| Formula | Symmetry | System | Method | Remark | Result |
|---|---|---|---|---|---|
| LiAgH₂ | R3̄m | - | DFT (PBE) | - | harmonic mean of the directional hole effective masses 0.040 m_e |
| HfGeSi₄N₈ | R3m | -3% biaxial strain in the (10-10) plane, other dimensions held | DFT (r2SCAN) | - | harmonic mean of the directional hole effective masses 0.709 m_e |
| Ba₂Zr₂Ti₃O₁₂ | R3̄ | +3% uniaxial strain along [11-20] | DFT (PBEsol) | doubtful | harmonic mean of the directional hole effective masses 2.027 m_e |
| cubic perovskite SrTiO₃ | - | -4.5% biaxial strain in the (111) plane | DFT (PBE) | - | harmonic mean of the directional hole effective masses 1.131 m_e; strain energy per atom 60.42 meV per atom; mean in-plane normal stress in the tension-positive convention -18.54 GPa |
| Sn3GeO8 | Pmmm | -0.5% biaxial strain in the (001) plane | DFT (PBEsol) | - | harmonic mean of the directional hole effective masses 1.515 m_e; strain energy per atom 1.180 meV per atom; mean in-plane normal stress in the tension-positive convention -2.856 GPa |
| CdPbO₂ | P4mm | - | DFT-LDA | doubtful | harmonic mean of the directional hole effective masses 0.819 m_e |
| SrPbTi₂O₆ | I4̄2m | - | DFT (r2SCAN) | doubtful | harmonic mean of the directional hole effective masses 1.058 m_e |
| Sr₂Hf₂O₅Te | I422 | at 2 GPa | DFT (PBEsol) | - | harmonic mean of the directional hole effective masses 0.340 m_e |
| ordered ZnS₀.₅Se₀.₅ | P3m1 | - | PBE+D3(BJ) | - | harmonic mean of the directional hole effective masses 0.344 m_e |
| CdMgSSe | Pmm2 | - | DFT (PBE) | - | harmonic mean of the directional hole effective masses 0.414 m_e |
| Sr₂HfSnO₆ | P4/m | - | PBE+U | - | harmonic mean of the directional hole effective masses 1.134 m_e |
| γ-TaNO | - | +0.8% uniaxial strain along [100] | DFT (PBEsol) | doubtful | harmonic mean of the directional hole effective masses 1.085 m_e |
| GeTeO₄ | Cmmm | at 10 GPa | MS2 | - | harmonic mean of the directional hole effective masses 0.548 m_e |
| ordered CdS₀.₅Se₀.₅ | P3m1 | -1% biaxial strain in the (0001) plane | optB88-vdW | doubtful: the differences between the cells may be largely numerical noise or rounding | harmonic mean of the directional hole effective masses 0.227 m_e |
| alpha-BiB₃O₆ | - | +0.75% biaxial strain in the (100) plane | DFT (PBE) | - | harmonic mean of the directional hole effective masses 1.623 m_e; strain energy per atom 0.223 meV per atom; mean in-plane normal stress in the tension-positive convention 0.409 GPa |
| cubic Ba₂BiTaO₆ | Fm3̄m | +3% uniaxial strain along [111] | DFT (PBE) | - | harmonic mean of the directional hole effective masses 0.387 m_e; strain energy per atom 3.568 meV per atom; axial stress under uniaxial loading (tensile positive) 2.095 GPa |